DFT results

triclinic YRuAl11 intermetallic (space group P-1, No. 2), v_Al^× (next to 10 Al), 26-atom supercell
functional: mBEEF
density of states within about 0.4 eV of the Fermi level: 0.345 states/eV per atom

monoclinic zirconium titanium molybdenum carbide (Zr3TiMoC4) (space group Cm, No. 8)
functional: r2SCAN meta-GGA
mean distance from Ti to its 5 nearest neighbours: 2.246 Å
mean distance from Zr to its 5 nearest neighbours: 2.303 Å

rhombohedral Zn3Al3Ga2 intermetallic (space group R-3m, No. 166)
functional: MACE-MPA-0 (machine-learned potential)
shear modulus (Hill average): 10.90 GPa
Young's modulus (Hill average): 30.94 GPa
elastic constant C11: 74.95 GPa
elastic constant C12: 53.44 GPa
elastic constant C13: 61.81 GPa
elastic constant C33: 72.97 GPa

Pd3In (space group Pm-3m), Lu substituting for In, 1 in 8
functional: r2SCAN meta-GGA
substitution energy: -1.87 eV

orthorhombic magnesium zinc tin oxide (Mg2ZnSn5O8) (space group Pmm2, No. 25), Sb_Mg (site 2 of 2), 1 out of 4
functional: r2SCAN meta-GGA
theoretical widest gap near the Fermi level: 0.951 eV
theoretical gap between filled and empty levels: 0.000 eV

trigonal platinum palladium telluride (Pt2PdTe6) (space group P-31m, No. 162)
functional: DFT (PBEsol)
volume: 24.2 Å³ per atom

monoclinic AlAsGaSb(010) surface (space group Cm, No. 8), 5.3 Å thick film
functional: PET-MAD-S 1.6 (machine-learned potential)
surface energy: 0.22 J/m²

rhombohedral Sc4Ru2ZnGa intermetallic (space group R-3m, No. 166), (11-20) surface, 11.4 Å thick film
functional: HSE06 hybrid DFT
work function: 3.78 eV